* Cs-Au compound Cs₃Au₂ (space group Pnma): r2SCAN meta-GGA plasma frequency 1.87 eV, rms Fermi velocity 2.73 ×10⁵ m/s, resistivity times mean free path 40.8 ×10⁻¹⁶ Ω m², lowest plasma frequency 1.34 eV, highest plasma frequency 2.59 eV, resistivity times mean free path along best axis 21.2 ×10⁻¹⁶ Ω m²
* HfNbN (space group P3m1): r2SCAN meta-GGA states at the Fermi level per eV per atom of its element (Hf 5d) 0.24, states at the Fermi level per eV per atom of its element (Nb 4d) 0.36, states at the Fermi level per eV per atom of its element (N 2p) 0.037
* yttrium copper gold oxide YCu₄Au₃O₁₂ (space group Im3̄): r2SCAN meta-GGA net moment 0.00 μB/atom
* MgO (magnesium oxide) (space group Ibam): r2SCAN meta-GGA mean electron mass 0.41 m_e
* calcium magnesium chromium nitride CaMg₂CrN₄ (space group Pmn2₁): r2SCAN meta-GGA energy of formation -0.95 eV/atom
* La-Mg-In compound La₅Mg₄In₄ (space group I4/m): r2SCAN meta-GGA field gradient Vzz (Mg) 0.86 ×10²¹ V/m², field gradient's asymmetry (Mg) 0.27, quadrupole coupling size (Mg) 4.13 MHz, highest NQR line (Mg) 1.22 MHz, field gradient Vzz (In) 6.78 ×10²¹ V/m², field gradient's asymmetry (In) 0.71
* Zr-Ni-In compound Zr₂Ni₂In (space group P4/mbm): r2SCAN meta-GGA absorption of a small sphere in water (400 to 700 nm) 12 μm²/μm³, absorption of a small sphere in water (700 to 1350 nm) 4.8 μm²/μm³
* Y6Rh5Pd (space group Cmmm): r2SCAN meta-GGA colour CIELAB (L*) 73, colour CIELAB (a*) 9, colour CIELAB (b*) 12, colour CIELAB (C*) 15
* titanium platinum arsenide Ti₆PtAs₂ (space group P6̄2m): r2SCAN meta-GGA mean Bader charge (Ti) 1.10 e, mean Bader charge (Pt) -2.68 e, mean Bader charge (As) -1.95 e
* La-Co-Pd compound La₄CoPd₃ (space group Pmm2): r2SCAN meta-GGA electrons per atom (filled shells, La 5d) 2.2, band centre from the Fermi level (filled shells, La 5d) -2.01 eV, electrons per atom (filled shells, La 4f) 0.2, band centre from the Fermi level (filled shells, La 4f) -1.93 eV, electrons per atom (filled shells, Co 3d) 7.8, band centre from the Fermi level (filled shells, Co 3d) -1.68 eV
* lanthanum magnesium nickel germanide LaMgNiGe₂ (space group P4/nmm): r2SCAN meta-GGA electrons per atom (filled shells, Ge 4s) 1.5, band centre from the Fermi level (filled shells, Ge 4s) -8.59 eV, electrons per atom (filled shells, Ge 4p) 3.2, band centre from the Fermi level (filled shells, Ge 4p) -2.68 eV
* ZrMo₂O₈ (zirconium molybdate) (space group C2/m): r2SCAN+rVV10 gap slope with pressure -33.3 meV/GPa, calculated gap slope with log volume 0.69 eV, calculated least direct gap slope with log volume 0.36 eV, hydrostatic bulk modulus 20.7 GPa; vs measured: bulk modulus 19.1 GPa (δ)
* Cs4AgAuI2 (space group P2/m): r2SCAN+rVV10 field gradient Vzz (Ag) 0.26 ×10²¹ V/m², field gradient's asymmetry (Ag) 0.77
* calcium silver antimonide Ca₂AgSb (space group P4/mmm): r2SCAN+rVV10 energy of formation -0.73 eV/atom
* titanium vanadium fluoride TiVF₆ (space group R3̄): r2SCAN+U bulk over shear modulus 0.54, longitudinal sound speed 4.01 km/s, transverse sound speed 2.93 km/s, mean sound speed 3.16 km/s, Debye temperature 392 K, minimum lattice thermal conductivity 0.95 W/(m K)
* iridium zinc boride Ir₂ZnB (space group P6₃/mmc): r2SCAN meta-GGA interband ε2 (0.5 eV) 40, interband ε2 (0.75 eV) 19, interband ε2 (1 eV) 18, interband ε2 (1.25 eV) 12, interband ε2 (1.5 eV) 8.7, interband ε2 (2 eV) 25
* YS₃H₃ (space group P6₃/m): r2SCAN meta-GGA r2SCAN gap without the coupling 2.60 eV
* thallium cerium iodide Tl₃CeI₇ (space group Cm): r2SCAN+rVV10 mean Bader charge (Tl) 0.62 e, mean Bader charge (Ce) 1.87 e, mean Bader charge (I) -0.53 e
* sodium samarium uranium sulfide NaSm₂US₆ (space group R3): r2SCAN+rVV10 electron density of states mass 16 m_e, effective density of conduction states at 300 K 1.7e+21 per cm³, distance to the next conduction band of its spin 0.03 eV, hole density of states mass 28 m_e, effective density of valence states at 300 K 3.7e+21 per cm³, distance to the next valence band of its spin 0.63 eV
* Tl₃SeBr (space group C2/m): r2SCAN+rVV10 hole mass (at 3° from the normal to the bc plane) 0.31 m_e, hole mass (along b) 0.32 m_e, hole mass (at 3° from c) 0.64 m_e
* Sc-Pd-In compound Sc₂Pd₄In₃ (space group P3̄m1): r2SCAN meta-GGA electrons per atom (filled shells, Sc 3d) 1.7, band centre from the Fermi level (filled shells, Sc 3d) -2.47 eV, electrons per atom (filled shells, Pd 4d) 9.3, band centre from the Fermi level (filled shells, Pd 4d) -3.35 eV, electrons per atom (filled shells, In 5s) 1.1, band centre from the Fermi level (filled shells, In 5s) -6.26 eV
* chromium vanadium oxide Cr₂VO₅ (space group I4₁/amd): HSE06 hybrid DFT sizes of the largest moments within atomic spheres (Cr) 2.51 μB, sizes of the largest moments within atomic spheres (V) 0.77 μB
* chromium manganese germanide CrMn₆Ge₆ (space group P6/mmm): r2SCAN meta-GGA plasma frequency 3.10 eV, rms Fermi velocity 4.06 ×10⁵ m/s, resistivity times mean free path 24.0 ×10⁻¹⁶ Ω m², lowest plasma frequency 2.64 eV, highest plasma frequency 3.85 eV, resistivity times mean free path along best axis 20.4 ×10⁻¹⁶ Ω m²
* Sr5V3O12Br (space group P63/m): r2SCAN meta-GGA calculated band gap 4.25 eV